First-principles data

compound; space group; method; hole-band spin splitting [meV]; coefficient α of the SOC-induced valence-band spin splitting [eV Å]; SOC-induced conduction-band spin splitting [meV]; spin-splitting parameter α of the conduction band [eV Å]
K2As2P; Fmmm; r²SCAN + SOC; 0.00; 0.00; 0.00; 0.00
SrPbBr4; C2/m; r²SCAN + SOC; 0.00; 0.00; 0.00; 0.00
TlCs3O3; No. 12; r²SCAN + SOC; 0.00; 0.00; 0.00; 0.00
C12H14CdCl2N2; No. 14; r²SCAN + SOC; 0.00; 0.00; 0.00; 0.00